When Na2LiN3C3O3 (Cm, no. 8) is calculated with PW91, the calculated band gap is 4.6 eV.
In the lab, bulk SiC (3C, F-43m) shows a band gap of 2.39 eV (298 K). We ran HSE06@PBE on the (110) surface of 3C-SiC (F-43m) (12.3 Å film, hydrogen-capped) and found that its calculated band gap is 2.8 eV.
When Sn3S2Se4 (C2/m, no. 12) is calculated with DFT (PBE), the calculated band gap is 0.9 eV.
When the (110) surface of CoCuAl (I4mm) (10.0 Å film) is calculated with DFT (PBEsol), the calculated band gap is 0.0 eV.